Within r²SCAN, a Zn atom (bonded to 6 O; 3.73 Å from the defect) at interstitial H (charge -1; as a hydroxyl; nearest metals Zn at 2.3 Å, Ga at 2.3 Å, In at 2.6 Å, Ga at 2.7 Å and Ga at 3.2 Å) in amorphous InGaZnO₄ (remark: such values missed their lab check; a learned potential made the glass; it may ionize in a larger cell; metals trap two of the electrons, and in HSE06 such forms are almost never as stable as charge +1; includes a lasting rearrangement of the glass) is found to have a zinc-67 quadrupolar coupling C_Q of -20.3 MHz and an asymmetry ηQ of the quadrupole coupling tensor of 0.26. Within r²SCAN, a Zn atom (bonded to 4 O; 3.24 Å from the defect) at an O vacancy (charge 0; the missing O was bonded to 1 In, 1 Ga and 1 Zn; nearest metals In at 1.9 Å, Zn at 2.0 Å, Ga at 2.0 Å, Zn at 3.2 Å and Zn at 3.3 Å) in amorphous In-Ga-Zn oxide (In:Ga:Zn = 1:1:4) (remark: such values missed their lab check; a learned potential made the glass; it may ionize in a larger cell) is found to have a zinc-67 quadrupolar coupling C_Q of 8.1 MHz and an asymmetry ηQ of the quadrupole coupling tensor of 0.69. Within r²SCAN, a Zn atom (bonded to 4 O at 1.93 to 2.04 Å) in amorphous In-Zn mixed oxide with a molar In-to-Zn ratio of 1:3 (no defects, quench #3) (remark: such values missed their lab check; a learned potential made the glass) is found to have a zinc-67 quadrupolar coupling C_Q of 23.1 MHz and an asymmetry ηQ of the quadrupole coupling tensor of 0.46. Within LAK on r²SCAN geometries, a Zn atom (bonded to 4 O; 3.71 Å from the defect) at interstitial H (charge -1; as a hydroxyl; nearest metals Ga at 2.5 Å, Ga at 2.6 Å, Ga at 2.9 Å, Ga at 3.0 Å and Zn at 3.2 Å) in amorphous In-Ga-Zn oxide (In:Ga:Zn = 1:2:1) (remark: such values missed their lab check; a learned potential made the glass; metals trap two of the electrons, and in HSE06 such forms are almost never as stable as charge +1) is found to have a zinc-67 quadrupolar coupling C_Q of 16.6 MHz.